Computed values

Formula; Space group; System; Functional; Ionization potential (IP) [eV]
PbAs₂O₆(11-20) slab; No. 162; 10.0 Å thick layer; GGA-PBE; 7.27